At the PET-OMAD-S (machine-learned potential) level, ScRh2Si (I4/mmm, tetragonal) (remark: without LO-TO splitting) shows a highest zone-center phonon frequency of 320 cm⁻¹.

According to MACE-MPA-0 (machine-learned potential), La2BiTe (R-3m, rhombohedral) (remark: without LO-TO splitting) has a highest zone-center phonon frequency of 120 cm⁻¹.

According to EAM (force field), ZrAgAl (P63/mmc) (remark: doubtful: it relaxed to a cell whose proportions differ from the given one's by over 8%; without LO-TO splitting) has a highest zone-center phonon frequency of 243 cm⁻¹.

According to MEAM (force field), FeCo4 (R-3m, rhombohedral) (remark: without LO-TO splitting) has a highest zone-center phonon frequency of 304 cm⁻¹.